First-principles data

Compound; Case; Method; Si-B distance (bond to the leaving group) [Å]; Magnitude of the imaginary frequency [cm-1]
second transition state in the aqueous cleavage of the Si-B bond of SiF3-BH3⁻ (a cluster model of boron-doped silicon) by HF; "3 further explicit waters, etchant at 1 mol/L, associative path; at this point: H transfer"; B3LYP-D4/C-PCM; 1.998; 546